Computed values

We ran DFT-PBEsol on Zn$_{4}$PdPt (No. 12) and found that its elastic Debye temperature is 291.7 K.